wurtzite aluminium nitride (P6_3mc), Hg substitutional on Al, charge 0, spin 1/2, about C3v symmetry, nucleus: N with 3 Al at 1.89 Å and 1 Hg at 2.27 Å, with the most spin / r2SCAN on HSE06 geometries / ¹⁴N quadrupole coupling constant e²qQ/h: 4.95 MHz / site spin magnetisation (Voronoi-cell integration): 0.490 electrons